Simulation summary

With DFT-r2SCAN, we obtain for orthorhombic potassium plumbate (Cmc21) (temp. 300 K) a lattice thermal conductivity (a) of 1.4 W/(m K), a lattice thermal conductivity (b) of 1.2 W/(m K) and a lattice thermal conductivity (c) of 2.6 W/(m K).

With DFT-r2SCAN, we obtain for monoclinic K2(HCO3)F·H2O (P21/m) a rms displacement at 298 K (K, a) of 0.163 Å, a rms displacement at 298 K (K, b) of 0.157 Å, a rms displacement at 298 K (K, c) of 0.175 Å, a rms displacement at 298 K (H, a) of 0.181 Å, a rms displacement at 298 K (H, b) of 0.218 Å and a rms displacement at 298 K (H, c) of 0.173 Å.

Calculations on monoclinic BiGeTe3 (C2/m) (temp. 300 K) with r²SCAN+rVV10 yield a median speed (heat carriers along the worst direction) of 0.77 km/s and a median lifetime (heat carriers along the worst direction) of 13 ps.

With DFT-HSE06, we obtain for the Ag 3d5/2 core level of tetragonal Ti2Ag (I4/mmm) a binding energy from the Fermi level of 366.65 eV.